MS2 gives Sc4TiSe3 [Cmmm] (remark: not the ground state; doubtful: it includes the strain energy of another functional's geometry) an energy of formation of -1.0 eV per atom. PBEsol predicts that H-type La2Si2O7 (under uniaxial strain of +1.6% in the [010] direction, other dimensions fixed) has an energy relative to the unstrained cell of 1.693 meV/atom and a uniaxial stress, positive in tension of 2.554 GPa. r2SCAN predicts that Ta2NbSiC4 [P3m1] has a lattice constant a of 3.297 Å, a lattice constant c of 11.21 Å, a density of 8.349 g/cm³ and a mean distance to the nearest neighbour of 2.011 Å. HSE06 gives NbMoSi2C4 [P3m1] a density of states within about 0.4 eV of the Fermi level of 0.299 states/eV per atom. r2SCAN+SOC gives MgHfPtZn [P4/nmm] a density of states within about 0.4 eV of the Fermi level of 0.384 states/eV per atom. r2SCAN+rVV10 gives La2PbI2 [R-3m] (ε_biax = -0.5% in the (001) plane) a volume of 40 Å³ per atom. PBEsol+DMFT predicts that MoAu5 [P-62m] has a largest lasting moment of a d shell in the paramagnet of 1.137 μB, a largest instantaneous moment of a d shell of 2.191 μB and a mass enhancement of the quasiparticles of 1.986. MACE-MPA-0+D3(BJ) (machine-learned potential) gives NaLi2Rh3Te6 [R-3] a bulk modulus of 64 GPa. TASK predicts that Au3AsS3Te [R3m] (lattice fixed to that of Ag3AsS3Te) has a theoretical band gap of 0.0 eV. HSE06 predicts that V6WFe [Amm2] (under biaxial strain of +1% in the (001) plane, other dimensions fixed) has a density of states within about 0.2 eV of the Fermi level of 0.718 states/eV per atom, an energy relative to the unstrained cell of 3.856 meV/atom and a mean in-plane stress, positive in tension of 4.617 GPa. r2SCAN gives AgY3As2Te2 [P-4m2] a mean electron mass of 1.06 electron masses. MACE-MPA-0 (machine-learned potential) predicts that PdNi2 [P-3m1] (remark: without LO-TO splitting) has a top optical phonon of 257 cm⁻¹. PBEsol+D3 predicts that LiNbO3-type ZnGeO3 [R3c] has a mean electron mass of 0.22 electron masses. LDA gives ordered Sn0.2Ge0.8S0.6Te0.4 [R3m] (under biaxial strain of +2.4% in the (0001) plane, other dimensions fixed) (remark: doubtful: it relaxed to a cell whose proportions differ from the given one's by over 8%) a theoretical band gap of 0.3 eV. OFR2 gives Cs2SO3 [P-3m1] a hole mass (harmonic mean over directions) of 2.339 m_e. LDA+U predicts that NbOBr3 [Aem2] has a theoretical band gap of 1.7 eV. HSE12s+SOC gives RuSb4 [C2221] a theoretical band gap of 0.8 eV. PBEsol gives BaAg2SnSSe3 [Cm] a reflectance at 589 nm of 31.08 %, a refractive index at 589 nm of 3.355, an extinction coefficient at 589 nm of 0.712, a refractive index at 193 nm of 1.613 and an extinction coefficient at 193 nm of 2.013. r2SCAN+rVV10 predicts that Sn3O4 [P21/c] (+0.75% axial strain in the [001] direction) has a mean electron mass of 0.53 electron masses. WC predicts that Pb2MgZnSe4 [Pmmm] has a density of states within about 0.2 eV of the Fermi level of 0.164 states/eV per atom. r2SCAN gives akimotoite (MgSiO3) [R-3] (remark: doubtful) a hole mass (harmonic mean over directions) of 2.342 m_e. PET-OMat-S (machine-learned potential) predicts that LaCe2In2 [Imm2] (+1.6% axial strain in the [100] direction) has a volume of 31 Å³ per atom. PBEsol predicts that TaNi [Pm-3m] (lattice fixed to that of TaCu) has a net moment of 0.0 μB per atom. r2SCAN+D3(BJ) predicts that InGa2Se3 [C2/m] has a density of 5.178 g/cm³, a mean distance to the nearest neighbour of 2.480 Å, a lattice constant a of 16.87 Å, a lattice constant b of 3.835 Å, a lattice constant c of 10.08 Å and a β of the conventional cell of 105.0 °. AM05 gives CuCoSnSe4 [Imma] a density of states within about 0.4 eV of the Fermi level of 0.392 states/eV per atom. WC gives Ba6ZnAu [I4/mmm] a density of states within about 0.2 eV of the Fermi level of 1.036 states/eV per atom. OFR2 predicts that ZrIn6 [Fm-3m] has a density of states within about 0.2 eV of the Fermi level of 0.517 states/eV per atom. LDA gives UPt4B [P6/mmm] a density of states within about 0.4 eV of the Fermi level of 1.538 states/eV per atom, a spin polarisation near the Fermi level of 75.35 % and a largest spin moment on one atom of 2.021 μB. r2SCANh predicts that RbY2TlSe4 [P-6m2] has a theoretical band gap of 2.6 eV. PBEsol gives Ga2AlN3 [Cm] a volume of 11 Å³ per atom. OFR2 gives InGeBi [Cm] (remark: doubtful: it includes the strain energy of another functional's geometry) an energy of formation of 0.1 eV per atom. HSEsol predicts that InAl7N2Sb6 [Pmm2] has a theoretical band gap of 0.0 eV.